Computed values

Q: What does r²SCAN give for Sc2WC2 (C2/m) (remark: the magnetic order is undecided)?
A: The net magnetization is 0.07 μ_B/atom.

Q: What does r²SCAN+rVV10 give for SbSc5Te5 (C2/m)?
A: The net magnetization is 0.00 μ_B/atom.

Q: What does r²SCAN give for AlCdSSb (Pca21)?
A: The net magnetization is 0.00 μ_B/atom.

Task: estimate the rev-vdW-DF2 result for I2La2Po (P-3m1).
Answer: net magnetization 0.00 μ_B/atom

Task: estimate the r²SCAN result for Ge2Mn6ScSn4 (P6/mmm).
Answer: net magnetization 0.00 μ_B/atom

Q: What does r²SCAN give for NaPt4Ge2 (P42/mnm)?
A: The net magnetization is 0.00 μ_B/atom.

Task: estimate the r²SCAN result for alpha-lithium aluminium oxide.
Answer: net magnetization 0.00 μ_B/atom

Task: estimate the r²SCAN+rVV10 result for GeLaNi2Sb (P4/nmm).
Answer: net magnetization 0.00 μ_B/atom

Task: estimate the r²SCAN+rVV10 result for MgSnTe4Tl2 (I-42m).
Answer: net magnetization 0.00 μ_B/atom

Q: What does r²SCAN+U give for sodium chromium diphosphate (C2)?
A: The net magnetization is 0.00 μ_B/atom.

Q: What does r²SCAN give for MnMo2S4 (C2/m)?
A: The net magnetization is 0.00 μ_B/atom.

Q: What does r²SCAN+rVV10 give for In3Se2Te2 (C2/m)?
A: The net magnetization is 0.00 μ_B/atom.

Q: What does r²SCAN give for niobium monophosphide (I41md)?
A: The net magnetization is 0.00 μ_B/atom.

Task: estimate the r²SCAN result for In8Li2Mg (P4/mmm).
Answer: net magnetization 0.00 μ_B/atom

Task: estimate the r²SCAN result for NiPZr4 (P4/mcc).
Answer: net magnetization 0.00 μ_B/atom

Q: What does r²SCAN give for GaInN2 (Pmc21)?
A: The net magnetization is 0.00 μ_B/atom.

Task: estimate the r²SCAN result for Bi2Ti4V (I4/mcm).
Answer: net magnetization 0.00 μ_B/atom

Q: What does r²SCAN+rVV10 give for Cd4Se5Zn (R3m)?
A: The net magnetization is 0.00 μ_B/atom.

Q: What does r²SCAN give for CaGe3Pt (I4mm)?
A: The net magnetization is 0.00 μ_B/atom.

Q: What does rev-vdW-DF2 give for Al2Te5 (C2/m)?
A: The net magnetization is 0.00 μ_B/atom.

Task: estimate the r²SCAN+rVV10 result for Ga2Zn (Fddd).
Answer: net magnetization 0.00 μ_B/atom

Task: estimate the r²SCAN result for GeS4Sr2 (Ama2).
Answer: net magnetization 0.00 μ_B/atom

Q: What does r²SCAN+rVV10 give for chalcopyrite CdSb2Sn?
A: The net magnetization is 0.00 μ_B/atom.

Q: What does r²SCAN+rVV10 give for BiRbTe2 (R-3m)?
A: The net magnetization is 0.00 μ_B/atom.